DFT results

When Ti on Mo's site in free-standing monolayer MoSSe (Janus 2H) is calculated with HSE06 (remark: not checked against measurements), the zero-charge defect formation energy, elemental metal reservoirs hcp Ti and bcc Mo is -0.22 eV. We ran HSE06 on Ag on Mo's site in free-standing monolayer 2H-MoSe2 (remark: not checked against measurements) and found that its energy to form the neutral defect, taking Ag(fcc) and Mo(bcc) as reference states is 5.99 eV. When Fe on Te's site in free-standing monolayer 2H-MoTe2 is calculated with r2SCAN+rVV10 (remark: a lower bound, as the guest's own compounds aren't counted; not checked against measurements), the neutral dopant formation energy in Mo-rich conditions with bcc Fe as the dopant reference is 2.85 eV and the neutral dopant formation energy in Te-rich conditions with bcc Fe as the dopant reference is 3.18 eV. When Pb on Mo's site in free-standing monolayer 2H-MoS2 is calculated with HSE06 (remark: the same atoms are lower as another defect; a lower bound, as the guest's own compounds aren't counted; not checked against measurements), the defect formation energy in the neutral charge state, Mo-rich limit, bulk fcc Pb as the Pb reservoir is 7.33 eV and the defect formation energy in the neutral charge state, S-rich limit, bulk fcc Pb as the Pb reservoir is 4.41 eV.